First-principles data

Crystal; Case; Functional; Remark; ¹⁷O quadrupolar coupling constant C_Q [MHz]; EFG tensor asymmetry
amorphous InGaZnO4 cooled from the melt at 3 K/ps; O atom (bonded to 1 In, 1 Ga and 1 Zn at 1.87 to 2.09 Å), no defects, quench #7; DFT (r2SCAN); "such values missed their lab check; a learned potential made the glass"; 4.38; 0.31